Compound; Case; Method; Remark; Result
barium-doped Hf0.25Zr0.75O2 in the polar Pca2_1 phase, Ba on 3.12% of cation sites with compensating V_O on 1.56% of O sites; stress-free, single Zr24Hf7BaO63 special quasirandom structure, collective polarization reversal through the Pbcm intermediate with oxygen crossing the cation planes; PBEsol; not checked against measurements; "switching barrier Eb 135.7 meV per formula unit; relative energy of the reversed state (initial state = 0, dopants not redistributed) 0.2 meV per formula unit; ½ΔP on switching, c-axis component 63.7 μC/cm2"
polar orthorhombic (Pca21) HfO2 with Y on 6.25% of the cation sites and compensating vacancies on 1.56% of the O sites; (111) film at -2% biaxial strain, one quasi-random Hf30Y2O63 cell, uniform polarization reversal through the tetragonal structure; r2SCAN; not checked against measurements; "switching barrier Eb 54.1 meV per formula unit; relative energy of the reversed state (initial state = 0, dopants not redistributed) 20.4 meV per formula unit; ½ΔP on switching, c-axis component 50.6 μC/cm2"
lutetium-doped ZrO2 in the polar Pca2_1 phase, Lu on 6.25% of cation sites with compensating V_O on 1.56% of O sites; (111)-oriented film at -2% epitaxial strain, biaxial, one Zr30Lu2O63 special quasirandom structure, uniform switching through the Pbcm phase, oxygen ions passing through the cation planes; LDA; not checked against measurements; "switching barrier Eb 120.2 meV per formula unit; relative energy of the reversed state (initial state = 0, dopants not redistributed) 6.4 meV per formula unit; ½ΔP on switching, c-axis component 67.0 μC/cm2"
polar orthorhombic (Pca21) HfO2 with La on 3.12% of the cation sites and H on 1.56% of the anion sites; stress-free, one quasi-random Hf31LaO63H cell, uniform polarization reversal with oxygen crossing the cation planes, through Pbcm; r2SCAN+rVV10; not checked against measurements; "switching barrier Eb 164.2 meV per formula unit; relative energy of the reversed state (initial state = 0, dopants not redistributed) -0.1 meV per formula unit; ½ΔP on switching, c-axis component 67.3 μC/cm2"
wurtzite AlN:O with 6.25% anion-site substitution and 2.08% of cation sites vacant for charge compensation; (0001) film at +1% biaxial strain, Al47N45O3 cell, lowest unconstrained path found for polarization reversal in 48 formula units; HSE06 on r2SCAN+rVV10 geometries; not checked against measurements; switching barrier Eb 77.0 meV per formula unit
gallium-doped Hf0.5Zr0.5O2 in the polar Pca2_1 phase, Ga on 12.5% of cation sites with compensating V_O on 3.12% of O sites; (111)-oriented film at 0% epitaxial strain, biaxial, one Hf14Zr14Ga4O62 special quasirandom structure, uniform switching through the Pbcm phase, oxygen ions passing through the cation planes; r2SCAN+rVV10; "not checked against measurements; includes an atom's hop to another site"; "switching barrier Eb 137.2 meV per formula unit; relative energy of the reversed state (initial state = 0, dopants not redistributed) 18.5 meV per formula unit; ½ΔP on switching, c-axis component 76.1 μC/cm2; OOP spontaneous polarization 44.2 μC/cm2"
polar Pca2₁ Hf0.5Zr0.5O2 with cation-site fractions of 3.12% Ge and 3.12% Ti; zero external stress, single Hf15Zr15GeTiO64 SQS cell, lowest-lying free (unconstrained) switching path found, 32-f.u. cell; LDA; "not checked against measurements; may be too low; the saddle is unconfirmed"; switching barrier Eb 26.8 meV per formula unit
polar Pca2₁ HfO2 with cation-site fractions of 3.12% Sc and 3.12% P; zero external stress, single Hf30ScPO64 SQS cell, lowest-lying free (unconstrained) switching path found, 32-f.u. cell; HSE06 on r2SCAN+rVV10 geometries; not checked against measurements; switching barrier Eb 47.4 meV per formula unit
magnesium-doped Hf0.5Zr0.5O2 in the polar Pca2_1 phase, Mg on 6.25% of cation sites with compensating V_O on 3.12% of O sites; biaxially strained (+2%) (001) film, single Hf15Zr15Mg2O62 SQS, coherent polarization reversal by exchange of the polar and nonpolar spacer layers; r2SCAN; not checked against measurements; "switching barrier Eb 28.4 meV per formula unit; relative energy of the reversed state (initial state = 0, dopants not redistributed) 24.3 meV per formula unit; ½ΔP on switching, c-axis component 37.6 μC/cm2"
polar orthorhombic (Pca21) ZrO2 with Nb on 6.25% of the cation sites and N on 3.12% of the anion sites; zero external stress, single Zr30Nb2O62N2 SQS cell, lowest-lying free (unconstrained) switching path found, 32-f.u. cell; HSE06 on r2SCAN+rVV10 geometries; "not checked against measurements; its saddle is one of uniform reversal"; switching barrier Eb 34.5 meV per formula unit
barium-doped Hf0.5Zr0.5O2 in the polar Pca2_1 phase, Ba on 3.12% of cation sites with compensating V_O on 1.56% of O sites; (001)-oriented film at -2% epitaxial strain, biaxial, one Zr16Hf15BaO63 special quasirandom structure, uniform switching through the Pbcm phase, oxygen ions passing through the cation planes; HSE06 on r2SCAN+rVV10 geometries; not checked against measurements; switching barrier Eb 144.9 meV per formula unit
zinc-doped ZrO2 in the polar Pca2_1 phase, Zn on 3.12% of cation sites with compensating V_O on 1.56% of O sites; (111) thin film, in-plane biaxial strain -2%, one Zr31ZnO63 quasirandom supercell, homogeneous ferroelectric switching with the path passing through the tetragonal polymorph; r2SCAN; not checked against measurements; "switching barrier Eb 24.5 meV per formula unit; relative energy of the reversed state (initial state = 0, dopants not redistributed) 9.4 meV per formula unit; ½ΔP on switching, c-axis component 50.1 μC/cm2"
wurtzite-type GaN with lithium substituted on 16.7% and niobium on 16.7% of the cation sites; zero external stress, single Ga32Li8Nb8N48 SQS cell, lowest-lying free (unconstrained) switching path found, 48-f.u. cell; LDA; not checked against measurements; switching barrier Eb 68.5 meV per formula unit
polar orthorhombic Hf0.5Zr0.5O2 (S.G. 29, Pca21), 1.56% O site vacancies, uncompensated; (111) thin film, in-plane biaxial strain +2%, one Hf16Zr16O63 quasirandom supercell, homogeneous ferroelectric switching with the path passing through the tetragonal polymorph; PBEsol; not checked against measurements; "switching barrier Eb 44.4 meV per formula unit; relative energy of the reversed state (initial state = 0, dopants not redistributed) -4.0 meV per formula unit; ½ΔP on switching, c-axis component 49.9 μC/cm2"
lutetium-doped Hf0.5Zr0.5O2 in the polar Pca2_1 phase, Lu on 6.25% of cation sites with compensating V_O on 1.56% of O sites; (001)-oriented film at +2% epitaxial strain, biaxial, one Hf15Zr15Lu2O63 special quasirandom structure, uniform switching through the Pbcm phase, oxygen ions passing through the cation planes; r2SCAN+rVV10; not checked against measurements; "switching barrier Eb 155.0 meV per formula unit; relative energy of the reversed state (initial state = 0, dopants not redistributed) 3.7 meV per formula unit; ½ΔP on switching, c-axis component 68.8 μC/cm2"
wurtzite ZnS with Cd on 50% of the cation sites; stress-free, one quasi-random Zn24Cd24S48 cell, lowest unconstrained path found for polarization reversal in 48 formula units; LDA; not checked against measurements; switching barrier Eb 79.6 meV per formula unit